Q: What does HSE06 give for the Se$_{As}$ defect (site 2 of 2) in ordered NbAs$_{0.25}$P$_{0.75}$ [No. 6] (1 in every 4 substituted) (remark: doubtful: it includes the strain energy of another functional's geometry)?
A: The substitution energy is -0.10 eV.

Task: estimate the r2SCAN+D3(BJ)-ATM result for the Bi$_{Se}$ defect (next to 1 Y) in Ba$_{2}$InSe$_{5}$Y [No. 4] (1 in every 20 substituted) (remark: doubtful: it includes the strain energy of another functional's geometry).
Answer: substitution energy 3.59 eV

Task: estimate the PBEsol result for the Si$_{W}$ defect in wolframite-type magnesium tungsten oxide (1 in every 4 substituted) (remark: doubtful).
Answer: substitution energy 3.50 eV

Q: What does HSE06 give for Se substituting for Sn in rutile SnO2 [P42/mnm] (1 in 8)?
A: The substitution energy is 4.83 eV.

Task: estimate the r2SCAN result for the Ge$_{Si}$ defect (4-fold site) in AlCa$_{2}$Ni$_{4}$Si$_{3}$ [No. 21] (1 in every 9 substituted).
Answer: substitution energy 0.19 eV

Q: What does r2SCAN give for the Pt$_{Ti}$ defect in hcp titanium (1 in every 36 substituted)?
A: The substitution energy is -1.70 eV.

Q: What does r2SCAN give for the Y$_{Zr}$ defect in ZrB$_{2}$ (zirconium diboride) [No. 164] (1 in every 18 substituted)?
A: The substitution energy is 1.22 eV.

Q: What does r2SCAN-L give for the As$_{Te}$ defect (site 4 of 5) in Hg$_{5}$SeTe$_{5}$Zn [No. 1] (1 in every 15 substituted) (remark: doubtful: it includes the strain energy of another functional's geometry)?
A: The substitution energy is 0.97 eV.

Q: What does r2SCAN+rVV10 give for Ni substituting for Rh in RhTe6I3 [R-3c] (1 in 4)?
A: The substitution energy is 1.51 eV.

Task: estimate the OFR2 result for the Br$_{Se}$ defect (site 3 of 4) in ordered Hf$_{0.75}$Ti$_{0.25}$Se$_{2}$ [No. 164] (1 in every 24 substituted) (remark: doubtful: it includes the strain energy of another functional's geometry).
Answer: substitution energy -0.62 eV

Task: estimate the LDA result for Se substituting for P in rock-salt ScP [Fm-3m] (1 in 27) (remark: doubtful: it includes the strain energy of another functional's geometry).
Answer: substitution energy -0.98 eV

Q: What does MACE-MPA-0 (machine-learned potential) give for Ir substituting for Co in fluorite-type CoSi2 [Fm-3m] (1 in 8)?
A: The substitution energy is 0.16 eV.

Q: What does SevenNet-0 (machine-learned potential) give for the In$_{Mg}$ defect in GaMgPd$_{2}$ [No. 225] (1 in every 8 substituted)?
A: The substitution energy is 0.70 eV.

Task: estimate the MS-PBEl result for the Lu$_{Ti}$ defect in MoSi2-type PdTi$_{2}$ [No. 139] (1 in every 18 substituted) (remark: doubtful: it includes the strain energy of another functional's geometry).
Answer: substitution energy 0.68 eV

Q: What does r2SCAN give for Pt substituting for Sc in Sc2C [P-3m1] (1 in 18)?
A: The substitution energy is 0.42 eV.

Q: What does PET-OMAD-S (machine-learned potential) give for the Cd$_{In}$ defect in CsCl-type InRh [No. 221] (1 in every 16 substituted)?
A: The substitution energy is 0.27 eV.

Task: estimate the HSE06 result for the Ni$_{Ir}$ defect in Al$_{4}$EuIrSi$_{2}$ [No. 123] (1 in every 4 substituted) (remark: doubtful: it includes the strain energy of another functional's geometry).
Answer: substitution energy 1.50 eV

Q: What does r2SCAN give for the I$_{Te}$ defect in FNa$_{3}$Te [No. 221] (1 in every 8 substituted) (remark: doubtful)?
A: The substitution energy is 1.74 eV.

Q: What does rVV10 give for the Mg$_{Ca}$ defect (15-fold site) in Ca$_{2}$Ni$_{12}$P$_{7}$ [No. 174] (1 in every 4 substituted) (remark: doubtful: it includes the strain energy of another functional's geometry)?
A: The substitution energy is 1.53 eV.

Task: estimate the LDA result for Pb substituting for Ga in Zr4GaAl [P4/mcc] (1 in 4) (remark: doubtful: it includes the strain energy of another functional's geometry).
Answer: substitution energy 0.86 eV

Q: What does PBEsol give for Ni substituting for Pt (site 3 of 4) in HfPt9Zn2 [P4/mmm] (1 in 18)?
A: The substitution energy is 0.28 eV.

Task: estimate the MACE-MPA-0 (machine-learned potential) result for the Cu$_{Mo}$ defect in Cr3Si-type Mo$_{3}$Sn (1 in every 24 substituted).
Answer: substitution energy 1.09 eV

Q: What does PBEsol give for the Nb$_{Mo}$ defect (site 2 of 2) in Ir$_{5}$Mo$_{2}$Pt [No. 38] (1 in every 8 substituted)?
A: The substitution energy is -1.21 eV.

Task: estimate the PET-OMAD-S (machine-learned potential) result for the La$_{Sr}$ defect (next to 5 Ga and 2 Ge) in Ga$_{3}$GeSr$_{4}$ [No. 25] (1 in every 16 substituted).
Answer: substitution energy -0.42 eV